Calculated properties

Calculations on Ca2PbTe3 in P-3m1 with LDA (VWN) yield a conduction-band effective mass of 0.20 m_0.

With GGA-PBEsol, we obtain for Mg2Co3Ga in R-3m ((0001) biaxial strain, ε = -2%) a volume of 13.1 Å^3/atom.

Calculations on CaNi2SiAs in I4mm with GGA-PBEsol yield a bulk resistivity at room temperature of 25.2 μΩ·cm.

Calculations on V3CN2 in Ima2 (at the lattice parameters of Ta3CN2) with GGA-PBEsol yield a bulk resistivity at room temperature of 72.7 μΩ·cm.

Calculations on HfSnGe2O8 in Imm2 with HSEsol yield a calculated Eg of 3.38 eV.

Calculations on NbNiGe in P4/nmm with r²SCAN yield a 300 K lattice-scattering resistivity in the basal plane of 51.11 μΩ·cm, a phonon resistivity ρph parallel to c at T = 300 K of 19.74 μΩ·cm, an electron-phonon coupling constant λ of 0.383 and a conduction-electron mean free path at 300 K of 4.006 nm.

With GGA-PBEsol, we obtain for CaAg2SiSe4 in I222 a K0 of 44 GPa.

With r²SCAN, we obtain for TiRu2 in P-6m2 a volume of 14.3 Å^3/atom.

With PET-OMAD-S (machine-learned potential), we obtain for Nb3Mo2 in I4/mmm a volume of 16.5 Å^3/atom.

With LMBJ, we obtain for AgZn2AlS3O in Cm a conduction-band effective mass of 0.31 m_0.

With r²SCAN, we obtain for D022 VNi3 (remark: doubtful: the average over energy may be far from the value at the Fermi level itself, and can even change the other way) a DOS near EF (about ±0.2 eV) of 0.616 states/eV per atom.

With GGA-PBEsol, we obtain for Ni3Zn in Pm-3m a DOS near EF (about ±0.2 eV) of 1.045 states/eV per atom, a mean Fermi speed of 2.453 10⁵ m/s, a spin polarization around the Fermi energy of -40.17 % and a largest on-site spin moment of 0.435 Bohr magnetons.